Simulation summary

BPSG dielectric containing three boron and two phosphorus atoms per 14 silicon atoms (represented by Si28B6P4O75), reaction Si-O + H2S → Si-SH + H-O of one molecule with one Si-O bond, at one 1.62 Å bond picked for a low transition state, with the attacked Si bonded to 4 O, and the leaving O to 2 Si at an angle of 144° to the bond by PBE0-D3(BJ) on r2SCAN+rVV10 geometries (remark: the same calculation in r2SCAN+rVV10 missed its lab check on reaction energies; the glass is a bond-switching model) → reaction energy (from the free gas and the empty glass, negative if favourable) 0.46 eV
4H-SiC [P63mc], P on Si's site next to interstitial F, 4H polytype, charge +1, spin 1/2, on the quasi-cubic site of Si, about C1 symmetry, nucleus: F with 1 Si at 1.64 Å, part of the defect, 2.02 Å from the atom with the most spin by hybrid DFT (HSE06) (remark: this charge is never the stable one; in a test radical the isotropic part was over 25% off the all-electron value) → principal ¹⁹F hyperfine value (smallest in size) 553 MHz, principal ¹⁹F hyperfine value (middle in size) 554 MHz, principal ¹⁹F hyperfine value (largest in size) 1008 MHz, core-polarization part of the isotropic ¹⁹F hyperfine coupling -94.0 MHz
amorphous phase of In-Ga-Zn-O with 4:1:1 cation stoichiometry, O atom (of those within 4 Å) whose 1s level changes most at an O vacancy holding one H (charge +1) by r2SCAN ΔSCF (remark: not checked against measurements; a learned potential made the glass; some sites include a lasting rearrangement of the glass) → scatter (1σ) of the core-level O 1s binding-energy shift (over 21 sites) 0.39 eV
adsorbate-free Pd(111), C atom (in C6H14NSi; bonded to H, N and 2 C; one of 2 alike) of reacted SiH3(NiPr2) (split into C6H14NSi (on Pd) and 3 × H (on Pd)), coverage 0.95 per nm² by r2SCAN on r2SCAN+rVV10 geometries (remark: other products may be lower) → Bader charge of C (ground state) 0.38 e, range of the initial-state C 1s shifts over the like atoms (highest less lowest) 0.08 eV
Si (elemental silicon), copper-tin pair (Cu_i–Sn_Si), charge 0, spin 1/2, about C2v symmetry, nucleus: Si with 4 Si at 2.35 to 2.36 Å, 4.8 Å from the atom with the most spin, mean of 2 alike by DD-PBE0 on HSE06 geometries (remark: probably depends on the cell's size) → net spin on the atom (in its Voronoi cell) 0.030 electrons
SiH3CH3* → CH3* + SiH3* step on Si-terminated tetragonal-phase MoSi2(112) at an F pre-coverage of 16.9 nm⁻², 1.24 nm² cell by rev-vdW-DF2 (remark: this method missed its lab check on clean surfaces' barriers; the surface itself rearranges; the layer has a lower arrangement that the search missed; the layer rearranges into a higher form than its reference, and a lower one may exist; may include a further rebuilding of the surface) → activation barrier from the adsorbed reactant 3.51 eV
initially bare Ru(10-10), then modified (added O: 8.7 per nm²), recoil ejection of O from the surface, kick along the outward normal to the O atom, which has 3 O-Ru bonds to the surface and is outermost, 0.92 nm² cell at 0 K by r2SCAN molecular dynamics (remark: not checked against measurements) → outward kinetic energy left to the O once it has escaped (estimated after a recoil of 6.022 eV) 0.15 eV, outward kinetic energy left to the O once it has escaped (estimated after a recoil of 7.832 eV) 2.15 eV
MgO (magnesium monoxide), magnesium-site technetium (Tc_Mg), charge 0, spin 1/2, about D4h symmetry, nucleus: O with 6 Mg at 2.09 to 2.10 Å, 4.7 Å from the atom with the most spin, mean of 8 alike by hybrid DFT (HSE06) → principal ¹⁷O hyperfine value (smallest in size) -0.33 MHz, principal ¹⁷O hyperfine value (middle in size) -0.34 MHz, principal ¹⁷O hyperfine value (largest in size) -0.96 MHz, core-polarization part of the isotropic ¹⁷O hyperfine coupling 0.08 MHz
hydroxylated bixbyite Y2O3(111) substrate with 3.1 × 10¹⁴ bridging OH groups/cm², O atom (in C5H7O2; bonded to C, and to 2 Y of the surface) of reacted acetylacetone (enol) (split into C5H7O2 (on Y) and H (on O)), coverage 0.52 per nm² by r2SCAN ΔSCF on r2SCAN+rVV10 geometries (remark: its lab check passed, but had no case like this; other products may be lower) → core-level O 1s binding energy (from the vacuum level of the adsorbate-free surface, calibrated to one measured line) 535.75 eV, core-level O 1s binding-energy shift (relative to the substrate's own line) 2.86 eV, initial-state part of the O 1s shift (relative to the substrate's own line) 2.09 eV, final-state (screening) part of the O 1s shift (relative to the substrate's own line) 0.77 eV
the transition state for diffusion of O into the N-terminated ε-TaN(10-11) surface, the most weakly bound atom of an adsorbed layer of 4.8 O atoms/nm² (4 per cell), with the others left on the surface, between its most stable site up to 2.15 Å deep and that 2.15 to 4.3 Å deep by rev-vdW-DF2 (remark: the saddle leads to a state with a displaced host atom) → largest displacement of a host atom (in the cell, from all its O atoms together) 1.93 Å, strain energy of the host lattice (in the cell, from all its O atoms together) 4.66 eV
reconstructed OH-terminated amorphous InGaZnO4 surface with 0.9 HF/nm² added, recoil ejection of GaF from the surface, kick along the outward normal to the group GaF as a whole, which has 4 Ga-O bonds to the surface and whose Ga lies 1.70 Å below the highest atom, 1.16 nm² cell at 0 K, one trajectory after a recoil of 13.96 eV, the departing fragment being the kicked atoms with any ligands that hung on them, less any that have broken away by r2SCAN molecular dynamics (remark: a learned potential made the glass) → kinetic energy of the departing fragment along the normal (at 95.8 fs) 1.90 eV, kinetic energy of the departing fragment along the normal (at 122.51 fs) 1.68 eV, kinetic energy of the departing fragment along the normal (at 148.01 fs) 2.00 eV, kinetic energy of the departing fragment along the normal (at 170.51 fs) 2.09 eV, kinetic energy of the departing fragment along the normal (at 196.01 fs) 1.59 eV
monoclinic HfO2 [P21/c], Ca on Hf's site next to Ti on Hf's site, in its lowest form at each charge by DD-r2SCAN (remark: the pair may not be bound; its two charges lie on unlike sites or axes; not checked against measurements) → transition level above valence band (-2/-3) 4.75 eV, pressure coefficient of the transition level's height above the valence band (-2/-3) 28 meV/GPa, pressure coefficient of the transition level's depth below the conduction band (-2/-3) -20 meV/GPa
As-vacancy defect close to the Al2O3-on-GaAs(001) interface (GaAs termination: Ga), 7.6 Å into the GaAs from interface 1, the upper cation-terminated (001) face of GaAs against Al2O3, at a site bonded to 4 Ga by TASK (remark: one site in one model; a metastable level in HSE06; the defect moves or rebonds away from this site; not converged with the cell's size; the same calculation in HSE06 missed its lab check) → transition level above valence band of GaAs (-1/-2) 1.26 eV, transition level above valence band of GaAs (-2/-3) 0.65 eV
reaction [La(C6H6O7)(H2O)7]⁺ ⇌ [La(C6H5O7)(H2O)6] + H2O + H⁺ in aqueous solution, ligand, in any protonation state: citrate by ωB97M-V/SMD//B3LYP-D4 with no outer waters and a literature proton hydration energy (remark: this method missed its lab check; the method's mean absolute error on like measurements is 4.1 log units) → pKa at 25 °C 0.5, standard Gibbs energy of reaction at 25 °C 2.7 kJ/mol
α-aluminum(III) oxide [R-3c], aluminum-site beryllium (Be_Al), charge 0, spin 1/2, about C1 symmetry, nucleus: Al with 6 O at 1.86 to 2.00 Å, 2.0 Å from the atom with the most spin by r2SCAN on HSE06 geometries (remark: the isotropic part lacks core polarization) → isotropic ²⁷Al hyperfine coupling a -11.2 MHz, axial ²⁷Al hyperfine coupling b (A∥ = a + 2b) 0.68 MHz
β-Si3N4(10-10) (clean surface), etch step ClF3(g) → ClF2 (on 2 N) + F (on 1 Si), with the surface's N-Si and N-Si parted (ClF3 breaking its Cl-F bond), 1.32 nm² cell by r2SCAN+rVV10 (remark: not checked against measurements; no saddle was found) → activation barrier (from the start of the path) 0.00 eV
alpha-quartz silicon(IV) oxide [P3221], hafnium-fluorine pair (Hf_Si–F_O), net spin 1 μB at charge 0 and 0 μB at charge -1, in a metastable form at charge -1 by DD-r2SCAN (remark: it has rearranged away from the named sites; one charge is never the lowest (negative U); one vibration describes it poorly; such barriers missed their lab check, and real ones can be far lower) → classical capture barrier from the configuration-coordinate curves (electron capture at charge 0) 0.72 eV, Marcus capture barrier (electron capture at charge 0) 0.52 eV, Marcus capture barrier (hole capture at charge -1) 2.25 eV
TaSi2 [P6222], dissolved Fe, rich limits set by the pure elements or spontaneous vacancies, ignoring other compounds by optB86b-vdW on r2SCAN geometries (remark: the same calculation in r2SCAN missed its lab check; this route is in doubt) → equilibrium activation energy of diffusion by Ta vacancies, from its most stable site (Ta-rich) 9.29 eV, equilibrium activation energy of diffusion by Ta vacancies, from its most stable site (Si-rich) 6.73 eV
hexagonal lanthanum sesquioxide [P-3m1], lanthanum-site carbon (C_La), net spin 2 μB at charge +3 and 1 μB at charge +2 by hybrid DFT (HSE06) (remark: the same atoms are lower as another defect) → mass-weighted displacement ΔQ between the charge states (+3/+2) 3.65 amu^½ Å, largest displacement of an atom between the charge states (+3/+2) 0.27 Å
one adsorbed Ge atom on an Al(111) substrate by transition-state theory on PBEsol (remark: the same calculation in r2SCAN+rVV10 missed its lab check on barriers; the saddle is unconfirmed; the prefactor is assumed, and may be tenfold off; only a scale, as the barrier is under 3 kT) → rate per path of hopping in the easiest direction (25 °C) 1.5e+12 s⁻¹, rate per path of hopping in the easiest direction (100 °C) 2.5e+12 s⁻¹, rate per path of hopping in the easiest direction (250 °C) 4.8e+12 s⁻¹, rate per path of hopping in the easiest direction (400 °C) 7.4e+12 s⁻¹
elementary step SiIN(CH3)2* + * → N(CH3)2* + SiI* on Si-terminated Mo5Si3(110) by optB88-vdW//rev-vdW-DF2 (remark: not checked against measurements) → reaction energy (each species adsorbed separately) -0.33 eV
breakdown of IrCl(CO)3* into IrCl(CO)2* and CO* on an Ir(111) surface carrying a preadsorbed B layer of 21.3 atoms per nm², 1.03 nm² cell by optB88-vdW//rev-vdW-DF2 (remark: the same calculation in rev-vdW-DF2 missed its lab check on clean surfaces' barriers; the surface itself rearranges; an adsorbed state may be short-lived; the barrier may be too high, as the path starts above the reactants' lowest state; the search may have missed a lower arrangement of the layer) → activation barrier from the adsorbed reactant 0.88 eV
rhombohedral LaAlO3 [R-3c], Sb on Al's site, net spin 1 μB at charge +1 and 0 μB at charge 0 by hybrid DFT (HSE06) (remark: one charge is never the lowest (negative U); such values missed their lab check) → relaxation energy (charge +1, from the geometry of charge 0) 1.51 eV, Huang Rhys factor (charge +1, from the geometry of charge 0) 60, effective phonon energy (charge +1, along the +1/0 configuration coordinate) 21 meV, relaxation energy (charge 0, from the geometry of charge +1) 1.81 eV, Huang Rhys factor (charge 0, from the geometry of charge +1) 45, effective phonon energy (charge 0, along the +1/0 configuration coordinate) 36 meV
gallium zinc oxide (amorphous, 5 Ga per 1 Zn), O atom (bonded to 2 Ga and 1 Zn; 3.24 Å from the defect) at an O vacancy (charge 0; the missing O was bonded to 2 Ga and 1 Zn; nearest metals Ga at 1.3 Å, Zn at 1.8 Å, Ga at 2.4 Å, Ga at 2.9 Å and Zn at 3.5 Å) by LAK on r2SCAN geometries (remark: such values missed their lab check; a learned potential made the glass) → quadrupole coupling C_Q of ¹⁷O 5.54 MHz